Calculated properties

According to PBEsol on r²SCAN geometries, Si on Ti's site (0.5 Å outside the electrode's outer plane; nearest its centre are Si at 0.0 Å, O at 1.7 Å and N at 1.8 Å) in a stack of TiN(001)/m-HfO<sub>2</sub>(010)/TiN(001) stack (remark: atoms' shifts narrowly missed their lab check; one small model of the interface; the stack has a lower, rebuilt form) has a defect-induced initial-state O 1s core-level shift for one atom 1.7 Å from the defect center of 0.51 eV, a defect-induced N 1s core-level binding energy shift (initial-state approximation, mean of 2 atoms at 1.8 Å from the defect centre) of -0.21 eV, a defect-induced initial-state N 1s core-level shift for one atom 1.9 Å from the defect center of -0.06 eV, a defect-induced initial-state N 1s core-level shift for one atom 2.6 Å from the defect center of -0.37 eV, a defect-induced initial-state N 1s core-level shift for one atom 2.7 Å from the defect center of -0.42 eV and a defect-induced initial-state Ti 2p core-level shift for one atom 2.8 Å from the defect center of -0.06 eV.
According to PBEsol on HSE06 geometries, an O vacancy with added 2 H (charge +4; 6.8 Å into the amorphous In3GaZn2O8 from the interface; nearest its centre are O at 1.4 Å, In at 2.0 Å and In at 2.0 Å) in a stack of a-Al<sub>2</sub>O<sub>3</sub>/a-In<sub>3</sub>GaZn<sub>2</sub>O<sub>8</sub> stack (remark: atoms' shifts narrowly missed their lab check; one small model of the interface; includes a wider rearrangement of the stack; an unsure alignment; the passivant doesn't stay bonded at the defect; the defect has rebonded away from its first site) has a defect-induced initial-state O 1s core-level shift for one atom 2.6 Å from the defect center of 0.84 eV, a defect-induced initial-state In 3d core-level shift for one atom 2.9 Å from the defect center of 0.89 eV, a defect-induced initial-state O 1s core-level shift for one atom 2.9 Å from the defect center of 1.30 eV, a defect-induced initial-state Zn 2p core-level shift for one atom 3.2 Å from the defect center of 0.73 eV, a defect-induced initial-state O 1s core-level shift for one atom 3.6 Å from the defect center of 0.76 eV and a defect-induced initial-state In 3d core-level shift for one atom 3.6 Å from the defect center of 0.35 eV.
According to PBEsol on HSE06 geometries, an O vacancy with added Cl (charge +1; 3.3 Å into the amorphous InGaZnO4 from the interface; nearest its centre are Cl at 0.0 Å, Zn at 2.4 Å and Ga at 2.4 Å) in a stack of a-SiO<sub>2</sub>/a-InGaZnO<sub>4</sub> stack (remark: atoms' shifts narrowly missed their lab check; one small model of the interface; includes a wider rearrangement of the stack) has an initial-state O 1s BE shift due to the defect for the atom with the higher of 2 distinct values 3.3 Å from its center of 0.33 eV, a defect-induced initial-state Si 2p core-level shift for one atom 3.4 Å from the defect center of 0.38 eV, a defect-induced initial-state O 1s core-level shift for one atom 3.4 Å from the defect center of 0.07 eV and a defect-induced initial-state Zn 2p core-level shift for one atom 3.4 Å from the defect center of -0.02 eV.
According to PBEsol on HSE06 geometries, interstitial H (charge -1; 1.5 Å into the amorphous SiO2 from the interface; nearest its centre are H at 0.0 Å, Si at 1.5 Å and O at 2.4 Å) in a stack of a-HfO<sub>2</sub>/a-SiO<sub>2</sub> stack (remark: atoms' shifts narrowly missed their lab check; one small model of the interface) has an initial-state O 1s BE shift due to the defect for the atom with the higher of 2 distinct values 2.6 Å from its center of 0.18 eV, an initial-state contribution to the defect-induced O 1s binding-energy shift ΔE<sub>B</sub> of an individual atom 2.7 Å from the defect center (algebraically lower of 2 distinct shifts at that distance) of -0.49 eV, an initial-state O 1s BE shift due to the defect for the atom with the higher of 2 distinct values 2.7 Å from its center of -0.20 eV, a defect-induced initial-state Si 2p core-level shift for one atom 2.9 Å from the defect center of -0.37 eV, a defect-induced initial-state O 1s core-level shift for one atom 3.0 Å from the defect center of -0.24 eV and a defect-induced initial-state O 1s core-level shift for one atom 3.3 Å from the defect center of -0.12 eV.
At the PBEsol on HSE06 geometries level, interstitial H (charge +1; 2.8 Å into the amorphous SiO2 from the SiO2/Hf0.5Zr0.5O2 interface nearest the channel's lower face; nearest its centre are H at 0.0 Å, O at 1.0 Å and O at 1.8 Å) in a stack of Hf0.5Zr0.5O2/SiO2 on Si(001) (remark: atoms' shifts narrowly missed their lab check; one small model of the interface) shows a defect-induced initial-state O 1s core-level shift for one atom 1.0 Å from the defect center of 2.02 eV, a defect-induced initial-state O 1s core-level shift for one atom 1.8 Å from the defect center of 0.77 eV, a defect-induced initial-state Si 2p core-level shift for one atom 2.3 Å from the defect center of 0.81 eV, a defect-induced initial-state O 1s core-level shift for one atom 2.5 Å from the defect center of 0.52 eV, a defect-induced initial-state Si 2p core-level shift for one atom 2.7 Å from the defect center of 0.32 eV and a defect-induced initial-state O 1s core-level shift for one atom 2.7 Å from the defect center of 0.36 eV.
At the PBEsol on HSE06 geometries level, an O vacancy with added H (charge +3; 1.4 Å into the amorphous SiO2 from the interface; nearest its centre are H at 0.0 Å, O at 1.0 Å and O at 1.7 Å) in a stack of amorphous SiO<sub>2</sub> with an orthorhombic Hf<sub>0.5</sub>Zr<sub>0.5</sub>O<sub>2</sub>(100) overlayer (remark: atoms' shifts narrowly missed their lab check; one small model of the interface; the alloy is an ordered stand-in; includes a wider rearrangement of the stack; atoms move off their sites; the passivant doesn't stay bonded at the defect) shows a change in O 1s binding energy on introducing the defect (initial-state model, single-atom value, 3rd highest among 3 kinds of site 3.4 Å from the defect centre) of 0.56 eV, a defect-induced initial-state O 1s binding-energy shift for one atom 3.4 Å from the defect center (2nd highest value among 3 site types at that distance) of 0.72 eV, an initial-state contribution to the defect-induced O 1s binding-energy shift ΔE<sub>B</sub> of an individual atom 3.4 Å from the defect center (algebraically largest of 3 distinct shifts at that distance) of 0.78 eV and a defect-induced initial-state O 1s core-level shift for one atom 3.5 Å from the defect center of 0.55 eV.
At the PBEsol on r²SCAN geometries level, interstitial O (1.9 Å into the amorphous Al2O3 from the electrode's outer plane; nearest its centre are O at 0.0 Å, Al at 1.9 Å and Al at 1.9 Å) in a stack of Al<sub>2</sub>O<sub>3</sub> (amorphous) contacted on both sides by TiN(001) (remark: atoms' shifts narrowly missed their lab check; one small model of the interface; the stack has a lower, rebuilt form; includes a wider rearrangement of the stack) shows an initial-state contribution to the defect-induced O 1s binding-energy shift ΔE<sub>B</sub> of an individual atom 3.1 Å from the defect center (algebraically lower of 2 distinct shifts at that distance) of -0.32 eV, an initial-state O 1s BE shift due to the defect for the atom with the higher of 2 distinct values 3.1 Å from its center of -0.15 eV and a defect-induced initial-state Al 2p core-level shift for one atom 3.2 Å from the defect center of -0.81 eV.
At the PBEsol on HSE06 geometries level, a Ge dangling bond (backed by three Ge) (charge 0; spin moment 1 μB; 0.9 Å into the Ge from the interface; nearest its centre are Ge at 0.0 Å, Ge at 2.5 Å and Ge at 2.5 Å) in a stack of nitrided GeO2 on Ge(001) (remark: atoms' shifts narrowly missed their lab check; one small model of the interface) shows a defect-induced O 1s core-level binding energy shift (initial-state approximation, mean of 2 atoms at 4.1 Å from the defect centre) of -0.01 eV.
At the PBEsol on HSE06 geometries level, an O vacancy (charge 0; 0.9 Å into the amorphous SiO2 from the SiO2/HfO2 interface nearest the channel's upper face; nearest its centre are O at 2.4 Å, Hf at 2.5 Å and O at 2.5 Å) in a stack of HfO2/SiO2 on Si(001) (remark: atoms' shifts narrowly missed their lab check; one small model of the interface; includes a wider rearrangement of the stack; its carriers may lie in a trap of the stack's own; atoms move off their sites; a lower structure may be missing) shows a defect-induced initial-state O 1s core-level shift for one atom 2.4 Å from the defect center of 0.30 eV, a defect-induced initial-state Hf 4f core-level shift for one atom 2.5 Å from the defect center of 0.22 eV, a defect-induced initial-state O 1s core-level shift for one atom 2.5 Å from the defect center of 0.19 eV, a defect-induced initial-state O 1s core-level shift for one atom 2.8 Å from the defect center of -0.13 eV, a defect-induced initial-state Si 2p core-level shift for one atom 3.0 Å from the defect center of 0.12 eV and a defect-induced initial-state O 1s core-level shift for one atom 3.0 Å from the defect center of 0.18 eV.
According to PBEsol on HSE06 geometries, interstitial O (charge -2; 2.7 Å into the amorphous HfO2 from the interface; nearest its centre are O at 0.0 Å, Hf at 2.1 Å and Hf at 2.1 Å) in a stack of a-HfO<sub>2</sub>/a-In<sub>3</sub>GaZn<sub>2</sub>O<sub>8</sub> stack (remark: atoms' shifts narrowly missed their lab check; one small model of the interface; includes a wider rearrangement of the stack; atoms move off their sites) has a defect-induced initial-state O 1s core-level shift for one atom 3.6 Å from the defect center of -0.14 eV, a defect-induced initial-state Hf 4f core-level shift for one atom 3.7 Å from the defect center of -0.17 eV and a defect-induced initial-state Zn 2p core-level shift for one atom 3.8 Å from the defect center of -0.26 eV.
At the PBEsol on r²SCAN geometries level, H on O's site (1.3 Å outside the electrode's outer plane; nearest its centre are H at 0.0 Å, W at 1.9 Å and W at 2.0 Å) in a stack of amorphous HfO2 between W(110) electrodes with 6.2 more O per nm² (remark: atoms' shifts narrowly missed their lab check; one small model of the interface; the stack has a lower, rebuilt form) shows an initial-state O 1s BE shift due to the defect for the atom with the higher of 2 distinct values 2.7 Å from its center of 0.15 eV, a defect-induced initial-state W 4f core-level shift for one atom 2.8 Å from the defect center of -0.02 eV, a defect-induced initial-state O 1s core-level shift for one atom 2.8 Å from the defect center of 0.04 eV, a defect-induced initial-state Hf 4f core-level shift for one atom 3.0 Å from the defect center of -0.09 eV, a defect-induced initial-state O 1s core-level shift for one atom 3.0 Å from the defect center of -0.01 eV and a defect-induced initial-state W 4f core-level shift for one atom 3.2 Å from the defect center of 0.00 eV.
At the PBEsol on HSE06 geometries level, an O vacancy with added 2 H (charge +4; 2.0 Å into the amorphous InGaZn4O7 from the interface; nearest its centre are H at 0.8 Å, O at 1.3 Å and O at 1.5 Å) in a stack of a-HfO<sub>2</sub>/a-InGaZn<sub>4</sub>O<sub>7</sub> stack (remark: atoms' shifts narrowly missed their lab check; one small model of the interface; includes a wider rearrangement of the stack; the passivant doesn't stay bonded at the defect) shows a defect-induced initial-state O 1s core-level shift for one atom 5.8 Å from the defect center of 0.31 eV.
According to PBEsol on HSE06 geometries, a Si dangling bond (backed by three Si, a centre of the Pb family) with added SH (charge 0; 0.3 Å into the amorphous SiO2 from the interface; nearest its centre are S at 0.8 Å, H at 1.2 Å and Si at 1.5 Å) in a stack of SiO<sub>2</sub>/Si(001) (model 3) (remark: atoms' shifts narrowly missed their lab check; one small model of the interface) has an initial-state contribution to the defect-induced O 1s binding-energy shift ΔE<sub>B</sub> of an individual atom 3.6 Å from the defect center (algebraically lower of 2 distinct shifts at that distance) of -0.09 eV, an initial-state O 1s BE shift due to the defect for the atom with the higher of 2 distinct values 3.6 Å from its center of -0.03 eV, an initial-state contribution to the defect-induced O 1s binding-energy shift ΔE<sub>B</sub> of an individual atom 3.8 Å from the defect center (algebraically lower of 2 distinct shifts at that distance) of -0.01 eV, an initial-state O 1s BE shift due to the defect for the atom with the higher of 2 distinct values 3.8 Å from its center of 0.06 eV, a defect-induced initial-state O 1s core-level shift for one atom 3.9 Å from the defect center of 0.00 eV and a defect-induced initial-state Si 2p core-level shift for one atom 4.0 Å from the defect center of -0.01 eV.
At the PBEsol on HSE06+D3(BJ) geometries level, an O dangling bond (backed by two Al) (charge -1; 1.3 Å into the amorphous Al2O3 from the interface; nearest its centre are O at 0.0 Å, Al at 1.7 Å and Al at 1.7 Å) in a stack of amorphous Al2O3 on monolayer WSe2 (remark: atoms' shifts narrowly missed their lab check; one small model of the interface) shows a defect-induced initial-state O 1s core-level shift for one atom 2.9 Å from the defect center of -0.34 eV, a defect-induced initial-state O 1s core-level shift for one atom 3.0 Å from the defect center of -0.56 eV, a defect-induced initial-state Al 2p core-level shift for one atom 3.1 Å from the defect center of -0.04 eV, a defect-induced initial-state Se 3d core-level shift for one atom 3.2 Å from the defect center of -0.23 eV, a defect-induced initial-state O 1s core-level shift for one atom 3.3 Å from the defect center of -0.44 eV and a defect-induced initial-state Se 3d core-level shift for one atom 3.4 Å from the defect center of -0.25 eV.
At the PBEsol on HSE06 geometries level, an N vacancy (charge 0; spin moment 1 μB; 3.0 Å into the amorphous Si4O5N2 from the interface; nearest its centre are O at 0.2 Å, Si at 1.6 Å and Si at 1.8 Å) in a stack of Si4O5N2 on Si(001) (remark: atoms' shifts narrowly missed their lab check; one small model of the interface; atoms move off their sites) shows a defect-induced initial-state O 1s core-level shift for one atom 3.1 Å from the defect center of -0.01 eV, a defect-induced initial-state Si 2p core-level shift for one atom 3.1 Å from the defect center of 0.17 eV, a defect-induced initial-state O 1s core-level shift for one atom 3.2 Å from the defect center of 0.05 eV and a defect-induced initial-state Si 2p core-level shift for one atom 3.2 Å from the defect center of -0.10 eV.
At the PBEsol on HSE06 geometries level, a regular As-As bond with added F (charge -1; 0.2 Å into the In0.5Ga0.5As from the interface; nearest its centre are F at 2.2 Å, Ga at 3.1 Å and Al at 3.3 Å) in a stack of Al2O3 on As-terminated In0.5Ga0.5As(001) (remark: atoms' shifts narrowly missed their lab check; one small model of the interface; the alloy is an ordered stand-in; the passivant doesn't stay bonded at the defect) shows a defect-induced initial-state O 1s core-level shift for one atom 4.0 Å from the defect center of -0.38 eV, a defect-induced initial-state As 3d core-level shift for one atom 4.1 Å from the defect center of -0.42 eV, a defect-induced initial-state O 1s core-level shift for one atom 4.2 Å from the defect center of -1.02 eV, a defect-induced initial-state Ga 2p core-level shift for one atom 4.3 Å from the defect center of -0.21 eV, a defect-induced initial-state Al 2p core-level shift for one atom 4.7 Å from the defect center of -0.59 eV and a defect-induced initial-state O 1s core-level shift for one atom 4.8 Å from the defect center of -0.07 eV.
According to PBEsol on r²SCAN geometries, an O vacancy (3.9 Å into the amorphous SiO2 from the electrode's outer plane; nearest its centre are Si at 1.4 Å, Si at 1.5 Å and O at 2.2 Å) in a stack of metal-insulator-metal stack (amorphous SiO<sub>2</sub>, TiN(001) electrodes, O excess of 1.7 atoms/nm²) (remark: atoms' shifts narrowly missed their lab check; one small model of the interface) has a defect-induced initial-state O 1s core-level shift for one atom 2.7 Å from the defect center of 0.04 eV, a defect-induced initial-state O 1s core-level shift for one atom 2.8 Å from the defect center of 0.12 eV, a defect-induced initial-state Si 2p core-level shift for one atom 3.0 Å from the defect center of -0.06 eV, a defect-induced initial-state O 1s core-level shift for one atom 3.0 Å from the defect center of -0.05 eV, a defect-induced initial-state O 1s core-level shift for one atom 3.2 Å from the defect center of 0.00 eV and a defect-induced initial-state Si 2p core-level shift for one atom 3.3 Å from the defect center of 0.01 eV.
At the PBEsol on HSE06 geometries level, an O vacancy with added H (charge +3; 0.5 Å into the amorphous HfO2 from the interface; nearest its centre are H at 0.0 Å, O at 1.0 Å and Si at 2.4 Å) in a stack of HfO2 on Si(001) (remark: atoms' shifts narrowly missed their lab check; one small model of the interface; includes a wider rearrangement of the stack; atoms move off their sites; the passivant doesn't stay bonded at the defect) shows a defect-induced initial-state O 1s core-level shift for one atom 3.9 Å from the defect center of 0.46 eV, an initial-state contribution to the defect-induced Si 2p binding-energy shift ΔE<sub>B</sub> of an individual atom 3.9 Å from the defect center (algebraically lower of 2 distinct shifts at that distance) of 0.12 eV and an initial-state Si 2p BE shift due to the defect for the atom with the higher of 2 distinct values 3.9 Å from its center of 0.27 eV.
At the PBEsol on HSE06 geometries level, an O vacancy (charge +2; 2.2 Å into the amorphous InGaZn4O7 from the interface; nearest its centre are Zn at 2.4 Å, Zn at 2.4 Å and Zn at 2.5 Å) in a stack of a-Al<sub>2</sub>O<sub>3</sub>/a-InGaZn<sub>4</sub>O<sub>7</sub> stack (remark: atoms' shifts narrowly missed their lab check; one small model of the interface) shows an initial-state O 1s binding-energy shift caused by the defect (one atom 3.6 Å from the defect's centre, the 4th highest in value of 4 sorts there) of 0.38 eV, a change in O 1s binding energy on introducing the defect (initial-state model, single-atom value, 3rd highest among 4 kinds of site 3.6 Å from the defect centre) of 0.50 eV, a defect-induced initial-state O 1s binding-energy shift for one atom 3.6 Å from the defect center (2nd highest value among 4 site types at that distance) of 0.59 eV, an initial-state contribution to the defect-induced O 1s binding-energy shift ΔE<sub>B</sub> of an individual atom 3.6 Å from the defect center (algebraically largest of 4 distinct shifts at that distance) of 0.71 eV and a defect-induced initial-state Al 2p core-level shift for one atom 3.6 Å from the defect center of 0.52 eV.
At the PBEsol on HSE06 geometries level, an In vacancy with added 3 H (charge +6; 3.0 Å into the amorphous In2O3 from the interface; nearest its centre are H at 0.9 Å, O at 1.0 Å and O at 2.0 Å) in a stack of a-HfO<sub>2</sub>/a-In<sub>2</sub>O<sub>3</sub> stack (remark: atoms' shifts narrowly missed their lab check; one small model of the interface; includes a wider rearrangement of the stack; an unsure alignment) shows a defect-induced initial-state O 1s core-level shift for one atom 1.0 Å from the defect center of 1.69 eV, a defect-induced initial-state O 1s core-level shift for one atom 2.0 Å from the defect center of 2.63 eV, a defect-induced initial-state In 3d core-level shift for one atom 2.1 Å from the defect center of 0.98 eV, a defect-induced initial-state O 1s core-level shift for one atom 2.2 Å from the defect center of 4.81 eV, a defect-induced initial-state O 1s core-level shift for one atom 2.3 Å from the defect center of 1.20 eV and a defect-induced initial-state O 1s core-level shift for one atom 2.8 Å from the defect center of 3.14 eV.
At the PBEsol on r²SCAN geometries level, an O vacancy (1.2 Å outside the electrode's outer plane; nearest its centre are Mo at 1.8 Å, Mo at 2.0 Å and Al at 2.2 Å) in a stack of amorphous Al2O3 between Mo(110) electrodes with 6.2 more O per nm² (remark: atoms' shifts narrowly missed their lab check; one small model of the interface; the stack has a lower, rebuilt form) shows an initial-state contribution to the defect-induced O 1s binding-energy shift ΔE<sub>B</sub> of an individual atom 2.8 Å from the defect center (algebraically lower of 2 distinct shifts at that distance) of -0.01 eV, an initial-state O 1s BE shift due to the defect for the atom with the higher of 2 distinct values 2.8 Å from its center of 0.11 eV, a defect-induced initial-state O 1s core-level shift for one atom 2.9 Å from the defect center of -0.21 eV, a defect-induced initial-state O 1s core-level shift for one atom 3.0 Å from the defect center of -0.05 eV, a defect-induced initial-state Al 2p core-level shift for one atom 3.2 Å from the defect center of 0.06 eV and a defect-induced initial-state Al 2p core-level shift for one atom 3.4 Å from the defect center of -0.05 eV.
According to PBEsol on r²SCAN geometries, F on O's site (2.1 Å into the orthorhombic Hf0.5Zr0.5O2 from the electrode's outer plane that the polarization points towards; nearest its centre are F at 0.0 Å, Hf at 2.2 Å and W at 2.2 Å) in a stack of orthorhombic Hf0.5Zr0.5O2 between W(001) electrodes (remark: atoms' shifts narrowly missed their lab check; one small model of the interface) has a defect-induced O 1s core-level binding energy shift (initial-state approximation, mean of 2 atoms at 3.1 Å from the defect centre) of 0.01 eV, a defect-induced initial-state O 1s core-level shift for one atom 3.3 Å from the defect center of 0.05 eV, a defect-induced Zr 3d core-level binding energy shift (initial-state approximation, mean of 2 atoms at 3.4 Å from the defect centre) of 0.05 eV, a defect-induced initial-state W 4f core-level shift for one atom 3.5 Å from the defect center of 0.00 eV, a defect-induced W 4f core-level binding energy shift (initial-state approximation, mean of 2 atoms at 3.9 Å from the defect centre) of -0.01 eV and a defect-induced O 1s core-level binding energy shift (initial-state approximation, mean of 2 atoms at 3.9 Å from the defect centre) of 0.06 eV.
According to PBEsol on HSE06 geometries, an O vacancy (charge +2; 0.3 Å into the amorphous ZrO2 from the interface; nearest its centre are O at 1.5 Å, Zr at 2.0 Å and Si at 2.1 Å) in a stack of a-ZrO<sub>2</sub>/a-SiO<sub>2</sub> stack (remark: atoms' shifts narrowly missed their lab check; one small model of the interface; includes a wider rearrangement of the stack; atoms move off their sites) has a defect-induced initial-state O 1s core-level shift for one atom 2.9 Å from the defect center of 0.56 eV, a defect-induced initial-state O 1s core-level shift for one atom 3.0 Å from the defect center of 0.34 eV, an initial-state contribution to the defect-induced O 1s binding-energy shift ΔE<sub>B</sub> of an individual atom 3.2 Å from the defect center (algebraically lower of 2 distinct shifts at that distance) of 0.35 eV, an initial-state O 1s BE shift due to the defect for the atom with the higher of 2 distinct values 3.2 Å from its center of 0.47 eV, a defect-induced initial-state Si 2p core-level shift for one atom 3.2 Å from the defect center of 1.80 eV and a defect-induced initial-state Zr 3d core-level shift for one atom 3.4 Å from the defect center of 0.26 eV.